At the r2SCAN meta-GGA level, KBS2O8 (space group P4/ncc) (at 600 K) shows a lattice thermal conductivity (c) of 2.6 W/(m K).
At the r2SCAN with spin–orbit coupling level, Sn₂Sb₂Te₄S (space group P3̄m1) (remark: The undoped crystal's own electrons and holes change the coefficient by 10 μV/K or more up to 10¹⁸ per cm³ at 300 K, up to 10¹⁹ at 600 K and up to 10²⁰ at 900 K, and the second set's often at heavier doping and lower temperature too. Those values hang on the gap, and on giving electrons and holes the same relaxation time. r2SCAN usually makes a gap too narrow. HSE06 gives these bands a gap of 0.11 eV) shows a undoped conductivity over relaxation time (a, 300 K) of 0.24 ×10¹⁸ per Ω m s, a undoped conductivity over relaxation time (a, 900 K) of 4.0 ×10¹⁸ per Ω m s and a undoped conductivity over relaxation time (c, 900 K) of 1.9 ×10¹⁸ per Ω m s.
At the r2SCAN meta-GGA level, TiIrAuZn (space group P4mm) shows a field gradient Vzz (Ir) of 1.63 ×10²¹ V/m² and a field gradient's asymmetry (Ir) of 0.00.
According to G0W0@HSE06, Cu2ZnSiS4 (space group Pmn21) (on the r2SCAN structure) has a calculated band gap of 3.12 eV. Experiment gives it a band gap of 2.97 eV (wurtz-stannite, 300 K, indirect).
According to DFT (PBEsol), HT-TbTiGe has a current weighted mean free path at 300 K of 2.7 nm and a currents spin polarisation towards the majority of 39 %.
According to r2SCAN with spin–orbit coupling, YFeGa₂ (space group Cmmm) has an orbital moments (spins along a, Y) of -0.004 μB, an orbital moments (spins along c, Y) of -0.004 μB and an orbital moments (spins along c, Fe) of 0.066 μB.
At the r2SCAN with spin–orbit coupling level, MnFePd₁₄ (space group P4/mmm) shows an orbital moments (spins along c, Mn) of 0.014 μB, an orbital moments (spins along c, Fe) of 0.054 μB, an orbital moments (spins along [110], Mn) of 0.015 μB and an orbital moments (spins along [110], Fe) of 0.062 μB.
At the r2SCAN meta-GGA level, Ca₃Pt₂Ga₃ (space group Cmcm) shows a field gradient Vzz (Pt) of 15.1 ×10²¹ V/m² and a field gradient's asymmetry (Pt) of 0.12.
According to r2SCAN with spin–orbit coupling, Ti5Mn4Sn (space group P4/mmm) has a magnetic anisotropy constant of -0.062 MJ/m³ and a magnetic anisotropy energy of -0.015 meV per magnetic atom.
According to r2SCAN meta-GGA, the 197Au Mössbauer spectrum of Ba₂AuGa₂ (space group C2/c) has a quadrupole splitting (Au) of 2.29 mm/s, a field gradient Vzz (Au) of 20.0 ×10²¹ V/m² and a field gradient's asymmetry (Au) of 0.69.
At the r2SCAN with HSE06 band edges level, O(N) in Al₇BN₈ (space group Cm) (lattice site 2a (0.42 0 0.67), growth environment most favourable for its incorporation) (remark: further charges may be stable) shows a formation energy with Fermi level in mid gap of -0.59 eV.
According to HSE06 with spin–orbit coupling, ordered BaTe₀.₅Se₀.₅ (space group Pmmn) has a undoped conductivity over relaxation time (a, 900 K) of 1.2e-05 ×10¹⁸ per Ω m s, a undoped conductivity over relaxation time (b, 900 K) of 1.4e-05 ×10¹⁸ per Ω m s and a undoped conductivity over relaxation time (c, 900 K) of 9.9e-06 ×10¹⁸ per Ω m s.
At the r2SCAN meta-GGA level, Y₂Co₂SiC (space group Immm) (remark: The state that began with all its spins parallel has moments of quite other sizes, and lies 34 meV per spin above this order in r2SCAN, which is far less than in the model. So its spins don't follow the model, and none of these values can be relied on) shows a Curie Weiss temperature of -26 K and a fastest magnon speed of 170 km/s.
According to r2SCAN meta-GGA, the 197Au Mössbauer spectrum of Y₆AuIn₅ (space group Cmmm) has a quadrupole splitting (Au) of 0.25 mm/s, a field gradient Vzz (Au) of 2.12 ×10²¹ V/m² and a field gradient's asymmetry (Au) of 0.91.
At the r2SCAN0 level, rock-salt NbC (space group Fm-3m) shows an energy of formation of -0.70 eV/atom. Experiment gives NbC (Fm-3m) a formation enthalpy of -33.6 kcal/mol (cubic).
According to r2SCAN meta-GGA, FeNiRh₄In₂ (space group P4/mmm) has an energy above hull of 27 meV/atom, a states at Fermi level of 0.25 per eV per atom and an unenhanced Sommerfeld coefficient of 4.64 mJ/(mol K²).
At the r2SCAN meta-GGA level, the 193Ir Mössbauer spectrum of IrSi₆₄ (space group R3̄m) shows a quadrupole splitting (Ir) of 5.41 mm/s, a field gradient Vzz (Ir) of 35.1 ×10²¹ V/m² and a field gradient's asymmetry (Ir) of 0.00.
According to r2SCAN meta-GGA, Na₂SeO₄ (space group Fddd) (evaluated at temperature T = 300 K) has a lattice thermal conductivity in 100 nm grains of 1.7 W/(m K) and a heat capacity weighted anharmonic linewidth percent of frequency of 4.8.
According to r2SCAN+U, MgCoP₄O₁₂ (space group C2/c) (evaluated at temperature T = 300 K) has a lattice thermal conductivity within one 100 nm grain (a) of 2.1 W/(m K), a lattice thermal conductivity within one 100 nm grain (b) of 2.4 W/(m K) and a lattice thermal conductivity within one 100 nm grain (c) of 2.0 W/(m K).
At the r2SCAN with HSE06's shift level, a-In₁₀S₇₁Se₁₉ shows a calculated Tauc gap of 1.908 eV.
At the r2SCAN with HSE06 band edges level, Nb on Bi's site in BiNbO4 (space group P-1) (site 2i at 0.22 0.17 0.13, in the growth that favours it most) shows a formation energy with Fermi level in mid gap of -0.06 eV.
At the r2SCAN meta-GGA level, ZnAuF6 (space group P21/c) shows a field gradient Vzz (Au) of -22.9 ×10²¹ V/m² and a field gradient's asymmetry (Au) of 0.07.
At the r2SCAN with spin–orbit coupling level, Fe₃Au₂ (space group I4/mmm) shows a magnetic anisotropy constant of 0.52 MJ/m³, a magnetic anisotropy energy of 0.077 meV per magnetic atom, a magnetic anisotropy field of 0.89 T, a magnetic hardness parameter of 0.55 and a bound on the energy product of 420 kJ/m³.
According to r2SCAN meta-GGA, TaNbRuPt (space group Pmmm) has a field gradient Vzz (Ta) of -0.81 ×10²¹ V/m², a field gradient's asymmetry (Ta) of 0.42, a quadrupole coupling size (Ta) of 61.8 MHz, a highest NQR line (Ta) of 13.0 MHz and a field gradient's asymmetry (Nb) of 0.39.
According to r2SCAN meta-GGA, PdPt4Cu (space group P4/mmm) has a Curie temperature of 168 K, a mean field temperature of 214 K and a Curie Weiss temperature of 207 K.
According to r2SCAN meta-GGA, Ba₂Ir₂Sn₂B (space group C2/m) has a field gradient Vzz (Ir) of 4.63 ×10²¹ V/m² and a field gradient's asymmetry (Ir) of 0.23.
At the r2SCAN+rVV10 with HSE06 band edges level, a vertical BiTeCl/WTe₂ heterostructure of monolayers (remark: unreliable, as it has next to no gap) shows an electron barrier from the lower sheet into the upper of -2.185 eV.
According to r2SCAN meta-GGA, La₂Pd₂Pt₄Si (space group I4/mmm) has a field gradient Vzz (Pt) of -16.2 ×10²¹ V/m² and a field gradient's asymmetry (Pt) of 0.48.
According to r2SCAN+rVV10 with HSE06 band edges, S(F) in ZrSnF₆ (space group P2/c) (4g site at (0.24, 0.31, 0.42), under growth conditions most favorable to the defect) (remark: further charges may be stable) has a formation energy with Fermi level at valence band top (charge +2) of -0.72 eV.
According to r2SCAN with HSE06 band edges, S(Zn) in Zn₄P₆N₁₂S (space group I4̄3m) has an emission width at 300 K (electron capture at charge -1) of 0.51 eV.
According to r2SCAN meta-GGA, MgZrIr₂ (space group P4/mmm) has a field gradient Vzz (Ir) of 14.7 ×10²¹ V/m², a field gradient's asymmetry (Ir) of 0.57, a quadrupole coupling size (Ir) of 290 MHz and a highest NQR line (Ir) of 152 MHz.
At the r2SCAN meta-GGA level, BaRuSbO₆ (space group P312) shows a rms displacement at 298 K (Ba, c) of 0.079 Å, a rms displacement at 298 K (Ba, perpendicular to c) of 0.103 Å, a rms displacement at 298 K (Ru, c) of 0.084 Å, a rms displacement at 298 K (Ru, perpendicular to c) of 0.064 Å, a rms displacement at 298 K (Sb, c) of 0.081 Å and a rms displacement at 298 K (Sb, perpendicular to c) of 0.065 Å.